First-principles data

* AgZn2InSe4 (I-42m): DFT (PBEsol) calculated smallest direct gap 0.400 eV
* Bi₂OTe₂ (P4/nmm): DFT (PBE) calculated smallest direct gap 0.731 eV